compound	symmetry	system	functional	remark	result	experiment
monoclinic KLa2Ga3GeAs4O2	P21/m, #11	-	HSE06	-	net magnetic moment 0.0 μB/atom	-
monoclinic Zr8C3N4	C2/m, #12	-	r²SCAN, from the optical spectrum	-	plasma energy of the free electrons 3.65 eV	-
tetragonal NaLiTe	P4/nmm, #129	-	HSE06+D3	-	net magnetic moment 0.0 μB/atom	-
monoclinic AgCuSb2Se4	C2/c, #15	-	r²SCAN	-	density 5.92 g/cm³; energy above competing phases 9 meV/atom; cohesive energy 2.98 eV/atom	-
2H-MoS2	P63/mmc, #194	carriers: holes	PBEsol, with HSE06's band energies	-	hole mobility from full matrix elements, along the best axis 500 cm²/(V s); hole mobility in the basal plane, where the crystal is tetragonal, trigonal or hexagonal 500 cm²/(V s); hole mobility along c, where the crystal is tetragonal, trigonal or hexagonal 240 cm²/(V s); weighted hole mobility, the mobility times the density-of-states mass to the power 3/2 250 cm²/(V s); momentum relaxation time of holes 170 fs; size of the Seebeck coefficient with 10¹⁸ holes per cm³, by that model 400 μV/K	-
tetragonal BeSeO4	I-4, #82	-	r²SCAN	-	formation energy -1.4 eV/atom	BeSeO4 (phase not stated): formation enthalpy = -890.36 kJ/mol (298.15 K)
monoclinic RbBiMo2O8	P21/c, #14	-	r²SCAN	-	bulk modulus 43 GPa	-
AlCrZr12N16	P4/mmm	-	r²SCAN	the magnetic order is undecided	net magnetic moment 0.1 μB/atom	-
orthorhombic Y3Bi2Te	Immm, #71	-	r²SCAN+rVV10	-	net magnetic moment 0.0 μB/atom	-
orthorhombic CsRbMgCd2Te4	Ima2, #46	-	r²SCAN+rVV10	-	bulk modulus 20 GPa	-
Ra4Hg2SnBi	P4/mmm	-	PBEsol	-	net magnetic moment 0.0 μB/atom	-
trigonal RbCoMn2O6	P-31m, #162	temperature: 300, mass of: Rb, mass: 39.1	Boltzmann equation in r²SCAN+U, with Rb's mass set to 39.1	without scattering by spins	lattice thermal conductivity along c at 300 K by the Boltzmann equation in r2SCAN+U, with one element's mass changed 2.17 W/(m K)	-